Computed values

| formula | system | theory | remark | Bader charge of the reacting W atom at the transition state [e] | Bader charge of the reacting Mo atom at the transition state [e] | Bader charge of the reacting N atom at the transition state [e] |
|---|---|---|---|---|---|---|
| pristine W(110) | reaction Mo(NMe2)4 → Mo(NMe2)3* + NMe2* (Mo(NMe2)4 = tetrakis(dimethylamido)molybdenum) at a full inhibitor layer of (dimethylamino)trimethylsilane (bound by SiMe3(NMe2) → SiC5H14N* + ½ H2; 2.0 per nm²), 1.48 nm² supercell | r²SCAN+rVV10 | the inhibitors move aside, over an unknown barrier | -0.05 | 1.67 | -1.16 |